{"compound": "YPdZnGa2", "space_group": "I-4m2", "method": "LDA", "enthalpy of formation [eV per atom]": -0.67}